| crystal | symmetry | case | functional | result |
|---|---|---|---|---|
| MgCa$_3$O$_4$ | No. 65 | - | GGA-PBEsol | lowest ω$_{opt}$(Γ) (< 0 if imaginary) 143.8 1/cm; orientationally averaged electronic relative permittivity ε$_r$,∞ 3.799; n$_∞$ (orientational average) 1.949 |
| PtPdRhZr | No. 47 | - | GGA-PBEsol | lowest ω$_{opt}$(Γ) (< 0 if imaginary) 132.7 1/cm |
| MoAs$_2$ | No. 12 | under biaxial strain of +0.8% in the (001) plane | PET-MAD-S 1.6 (machine-learned potential) | lowest ω$_{opt}$(Γ) (< 0 if imaginary) 138.8 1/cm |
| Rb2H2Te | C2/c | -0.8% biaxial strain in the (100) plane | r²SCAN | lowest ω$_{opt}$(Γ) (< 0 if imaginary) -57.82 1/cm; orientationally averaged electronic relative permittivity ε$_r$,∞ 3.266; n$_∞$ (orientational average) 1.807 |
| BiTlSe$_2$ | No. 160 | - | PET-OMat-S (machine-learned potential) | lowest ω$_{opt}$(Γ) (< 0 if imaginary) 35.00 1/cm |
| HgCd$_3$MgSe$_5$ | No. 160 | - | GGA-PBEsol | lowest ω$_{opt}$(Γ) (< 0 if imaginary) 20.37 1/cm; Tr(κ$_L$)/3 at room temperature 2.078 W/m·K; phonon thermal conductivity κ$_{ph}$ in the plane normal to c at room temperature 2.553 W/m·K; average lattice thermal conductivity of the isotopically pure crystal at room temperature 2.116 W/m·K |
| Hg$_2$CdZnSeTe$_3$ | No. 25 | - | LDA | lowest ω$_{opt}$(Γ) (< 0 if imaginary) 23.86 1/cm |
| PtIr$_2$Ti$_3$ | No. 123 | - | GGA-PBEsol | lowest ω$_{opt}$(Γ) (< 0 if imaginary) 65.65 1/cm |